Calculated properties

| Crystal | Space group | Theory | Result |
|---|---|---|---|
| ScMgNi₂ | #225 | r2SCAN meta-GGA | volume per atom 14.7 Å3/atom |
| BaAgMgCl₆ | #5 | r2SCAN+rVV10 | minimum Mg–Cl interatomic distance 2.43 Å; minimum Ag–Cl interatomic distance 2.47 Å; minimum Ba–Cl interatomic distance 3.04 Å |